Computed values

| Formula | Symmetry | Functional | Formation energy per atom [eV per atom] |
|---|---|---|---|
| WReB | Fddd | r2SCAN | -0.26 |